DFT results

r²SCAN+D3(BJ)-ATM run on C10H8P3O6V [C2] (remark: doubtful) finished: m_h* (harmonic average over directions) = 3.759 m0
DFT-PBEsol run on Rb2TeSeS4 [P1], +2.4% uniaxial strain along [001], other dimensions held finished: m_h* (harmonic average over directions) = 1.623 m0, strain energy = 1.118 meV/atom, axial stress under uniaxial loading (tensile positive) = 0.475 GPa
TPSS run on tetragonal Sr4MgO5 [I4/mmm] finished: m_h* (harmonic average over directions) = 0.997 m0
rev-vdW-DF2 run on monoclinic I2Br [C2], +1% uniaxial deformation along [100], cell otherwise fixed finished: m_h* (harmonic average over directions) = 0.806 m0, strain energy = 0.039 meV/atom, axial stress under uniaxial loading (tensile positive) = 0.132 GPa
mTASK run on BaTiO3 [Amm2], +4.5% shear strain between [010] and [100] (remark: doubtful) finished: m_h* (harmonic average over directions) = 1.461 m0
TASK run on ScPO4 [P6222], on the lattice of AlPO4 finished: m_h* (harmonic average over directions) = 3.001 m0
SOGGA run on tetragonal K2HgSiTe4 [P4/nbm], P-42m-type order, 100% pairs of dissimilar atoms finished: m_h* (harmonic average over directions) = 1.059 m0, energy per atom referenced to the I-42m atomic arrangement = 10.62 meV/atom
SCAN+rVV10 run on tetragonal YScCu2O2Se2 [P4mm] finished: m_h* (harmonic average over directions) = 0.624 m0
AM05 run on LaInS2 [R-3m], at 1 GPa finished: m_h* (harmonic average over directions) = 0.366 m0
DFT-PBEsol run on CaO [Pm-3m], at 6 GPa finished: m_h* (harmonic average over directions) = 0.674 m0
DFT (r2SCAN) run on monoclinic La2YCu3O6 [C2/m] (remark: doubtful) finished: m_h* (harmonic average over directions) = 2.051 m0
DFT-PBEsol run on monoclinic KAuCl4 [P21/c], uniaxial [010] strain of +2.4% (remark: doubtful) finished: m_h* (harmonic average over directions) = 2.632 m0
DFT (LDA) run on monoclinic Ba2Bi2O5 [P21/c], uniaxial [010] strain of -0.75% finished: m_h* (harmonic average over directions) = 1.453 m0
SG4 run on wolframite-type GaTaO4 [P2/c] (remark: doubtful) finished: m_h* (harmonic average over directions) = 2.118 m0
TASK run on rhombohedral GeBi2Te4 [R-3m], ε_biax = +2% in the (10-10) plane finished: m_h* (harmonic average over directions) = 0.342 m0
DFT (r2SCAN) run on monoclinic InLuGe2O7 [C2/m] finished: m_h* (harmonic average over directions) = 2.871 m0, median energy of optical transitions = 10.31 eV
DFT-PBEsol run on monoclinic CaIn2I4 [C2/m] (remark: doubtful) finished: m_h* (harmonic average over directions) = 1.598 m0
DFT-PBEsol run on monoclinic Pb5ZnSe6 [C2/m], uniaxial [001] strain of +1% (remark: doubtful) finished: m_h* (harmonic average over directions) = 0.233 m0
TM run on triclinic C6H8Ga2O4 [P-1] (remark: doubtful) finished: m_h* (harmonic average over directions) = 1.338 m0
DFT-PBEsol run on trigonal RbNiO6I [P312], 3 GPa (remark: doubtful) finished: m_h* (harmonic average over directions) = 3.841 m0
rVV10 run on cubic C4H12Br4FeAs [F-43m] finished: m_h* (harmonic average over directions) = 1.052 m0, max. atomic spin moment m_s = 3.674 Bohr magnetons
DFT-PBEsol run on SrGaSiH [P3m1], +1.2% biaxial strain in the (10-10) plane (remark: doubtful: two programs disagree under PBEsol) finished: m_h* (harmonic average over directions) = 0.461 m0
DFT-PBEsol run on Pb2SnTiO6 [Fm-3m], +2.25% biaxial strain in the (001) plane finished: m_h* (harmonic average over directions) = 0.467 m0, strain energy = 11.56 meV/atom, average in-plane normal stress (+ tensile, − compressive) = 6.484 GPa
DFT (r2SCAN) run on triclinic C18H16N2O4 [P-1], ε_biax = -3% in the (100) plane (remark: doubtful) finished: m_h* (harmonic average over directions) = 4.848 m0